- In3Ga2P3Bi2 (space group R3m): HLE17 mean density of states in a window of roughly ±0.2 eV centred on EF 0.212 states/eV per atom